DFT results

[MACE-MPA-0 (machine-learned potential)] Ca4PdIn (C2/c): lowest zone-centre optic mode frequency (negative when imaginary) = 31.56 1/cm
[PET-OMat-S (machine-learned potential)] Cr3Pd7 (C2/m) (remark: not the ground state): lowest zone-centre optic mode frequency (negative when imaginary) = 72.46 1/cm
[PET-OMAD-S (machine-learned potential)] MgCdZnSe3 (P3m1): lowest zone-centre optic mode frequency (negative when imaginary) = 36.74 1/cm
[rVV10] Ge6SnSe8 (R-3): lowest zone-centre optic mode frequency (negative when imaginary) = 44.16 1/cm
[DFT-r2SCAN] MnCo3Ga2 (Cmmm) (remark: doubtful): lowest zone-centre optic mode frequency (negative when imaginary) = 101.1 1/cm
[DFT-PBEsol] MgY8S4 (I4/m): lowest zone-centre optic mode frequency (negative when imaginary) = 40.78 1/cm
[PET-OMAD-S+D3(BJ) (machine-learned potential)] Sb4S2SeTe3 (Cm): lowest zone-centre optic mode frequency (negative when imaginary) = 39.55 1/cm
[DFT-PBEsol] CaLa2P (R-3m): lowest zone-centre optic mode frequency (negative when imaginary) = 51.45 1/cm